Simulation summary

KRbAsOF5 [Imm2]; DFT-PBEsol; K0 18 GPa
NbTiMo4 [Cmm2]; DFT-PBEsol; K0 230 GPa
hafnium diarsenide [P4/nmm]; hybrid DFT (HSE06); K0 125 GPa
ZnSiSe3 [R-3]; rVV10; K0 43 GPa
Hg7Se6Te [R3m]; DFT-PBEsol; K0 50 GPa
PbGe7 [I-42m]; DFT-PBEsol; K0 59 GPa
CaTlSbI4Br2 [C2]; PET-MAD-S 1.6 (machine-learned potential); K0 12 GPa
YHS2 [Pmn21]; MACE-MPA-0+D3(BJ) (machine-learned potential); K0 27 GPa
calcium pyrovanadate [C2/m]; PET-OMAD-S (machine-learned potential); K0 75 GPa
Cu3ZnAl2 [P4/mmm]; hybrid DFT (HSE06); K0 117 GPa
KSnAs [P3m1]; DFT-PBEsol; K0 28 GPa
ZnNi2In [P63/mmc]; SevenNet-0 (machine-learned potential); K0 121 GPa
ordered AlAs0.8Sb0.2 [I-4]; PET-MAD-S 1.6 (machine-learned potential); K0 63 GPa
Sc2Ni2Sn [Cmmm]; PET-OMat-S (machine-learned potential); K0 94 GPa
Na2HOCl [P21/m]; MACE-MPA-0 (machine-learned potential); K0 24 GPa
CsRbLiBi [P21/m]; DFT-PBEsol; K0 12 GPa